DFT results

NiSbS2Te2 [P-6m2] was studied in PBE, where its D(E) averaged from about 0.2 eV below to about 0.2 eV above EF equals 0.534 states/eV per atom.
ordered Sn0.3Ge0.3Si0.4 [Imm2, no. 44] (+3.6% (100) biaxial strain) was studied in PBE, where its cell volume per atom equals 27.1 Å^3/atom.
Ti3Ru5RhAl3 [P4mm] (+1.5% uniaxial strain along [100]) was studied in PBE, where its D(E) averaged from about 0.4 eV below to about 0.4 eV above EF equals 0.446 states/eV per atom, its E_strained − E_unstrained equals 2.663 meV/atom and its uniaxial stress σ (positive in tension) equals 4.209 GPa.
fluorite-type CoSi2 (+1.6% (110) biaxial strain) was studied in r²SCAN (remark: without LO-TO splitting), where its highest optical phonon frequency at Γ equals 346 1/cm.
Within RPBE, Li2AuZnCd4 [R3m] (remark: doubtful: it includes the strain energy of another functional's geometry) is found to have a formation energy per atom of -0.17 eV atom⁻¹.
Li2RhNi2C2 [Pbam, no. 55] was studied in PBE, where its formation energy per atom equals 0.18 eV atom⁻¹.
NaPb [P4/mmm, no. 123] was studied in PBE, where its D(E) averaged from about 0.2 eV below to about 0.2 eV above EF equals 0.465 states/eV per atom and its Fermi velocity averaged over the Fermi surface equals 10.38 10⁵ m/s.
Within revPBE, InAl2GaS6 [R3, no. 146] (+3.6% (11-20) biaxial strain, out-of-plane dimension fixed) is found to have an effective mass of electrons of 0.13 m0.
Within LAK, WMoSe6 [P4/mmm] (at 4 GPa) (remark: doubtful) is found to have a D(E) averaged from about 0.2 eV below to about 0.2 eV above EF of 0.600 states/eV per atom.
Within revPBE, L21 Ru2FeSn is found to have a net magnetic moment μ of 1.04 Bohr magnetons per atom. In experiments on Ru2FeSn (Fm-3m), the saturation moment per atom is 0.825 μB (Heusler, 77 K, in a field of 7 kOe).
Within WC, MgGdCo4 [F-43m, no. 216] (remark: not the ground state) is found to have an electron spin polarization in an energy window around EF of -62.84 % and a largest on-site spin moment of 6.812 μB.
Within PBE+U, AgZnVO4 [P4122] is found to have a cell volume per atom of 12.0 Å^3/atom.
tetragonal ZrO2 (+3% (110) biaxial strain) was studied in B3LYP, where its calculated band-gap energy equals 5.88 eV. In the lab, unstrained ZrO2 (tetragonal, P42/nmc) shows a band gap of 5.8 eV.
Within PBEsol, wurtzite CdSe is found to have a modulus of rigidity (Hill average) of 14.83 GPa, a Young's modulus (Voigt–Reuss–Hill average) of 40.64 GPa, an elastic constant C11 of 72.96 GPa, an elastic constant C12 of 44.63 GPa and an elastic constant C13 of 37.88 GPa. Measurements on it find a shear modulus of 15.3 GPa, a Young's modulus of 50 GPa, a C11 of 74.1 GPa, a C12 of 46.1 GPa (wurtzite) and a C13 of 39.3 GPa (hexagonal, single crystal, constant electric field).
Within PBEsol, NiSi [P6_3/mmc, no. 194] (initialized in the wurtzite phase) is found to have a D(E) averaged from about 0.2 eV below to about 0.2 eV above EF of 0.481 states/eV per atom and an E − E(P213) of 463.4 meV/atom.
Bi2Sb4Te9 [P-3m1, no. 164] (-3% (0001) biaxial strain) was studied in PET-MAD-S 1.6+D3(BJ) (machine-learned potential), where its E_strained − E_unstrained equals 12.07 meV/atom and its mean in-plane normal stress in the tension-positive convention equals -2.026 GPa.